First-principles data

At the PBEsol level, SnIn2Ag7 (Cm) (remark: doubtful) shows a mixing enthalpy with respect to C2/m Ag7Sn3 and C2/m Ag7In3 of -0.906 meV/atom.